First-principles data

Compound	Space group	Case	Method	Remark	Result
zinc-blende AlP	F-43m	Mo on Al's site	HSE06	-	zero phonon line (hole capture at charge 0) 1.46 eV; relaxation energy (hole capture at charge 0) 0.26 eV; mean phonon energy (hole capture at charge 0) 41 meV; lower bound on the Huang Rhys factor (hole capture at charge 0) 6.2; classical barrier to nonradiative capture (hole capture at charge 0) 1.40 eV; emission peak if radiative (hole capture at charge 0) 1.20 eV
monoclinic Ga$_{2}$O$_{3}$	-	N at an interstitial site (N$_{\mathrm{i}}$)	HSE06	a lower state may be missing; this method missed its lab check on levels	zero phonon line (hole capture at charge 0) 2.16 eV; relaxation energy (hole capture at charge 0) 1.43 eV; mean phonon energy (hole capture at charge 0) 91 meV; lower bound on the Huang Rhys factor (hole capture at charge 0) 15.7; classical barrier to nonradiative capture (hole capture at charge 0) 0.09 eV